{"formula": "Y5Zr4Co4", "sg": "I4/m, No. 87", "xc": "r²SCAN", "m(Zr) [μ_B]": -0.12, "m(Co) [μ_B]": 1.35}